We ran optB88-vdW on MnAu2Al (space group No. 194) and found that its density of states within about 0.4 eV of the Fermi energy is 0.390 states/eV per atom, its spin polarization near the Fermi level is -26.99 % and its maximum local spin moment is 4.047 Bohr magnetons.

We ran GGA-PBEsol on a neutral iridium antisite on the zinc site in ZnIrF6 (space group No. 148) (simulation box of 32 atoms) and found that its density of states within about 0.4 eV of the Fermi energy is 0.556 states/eV per atom, its spin polarization near the Fermi level is -44.56 %, its total magnetization of the cell is 2.965 Bohr magnetons and its maximum local spin moment is 0.533 Bohr magnetons.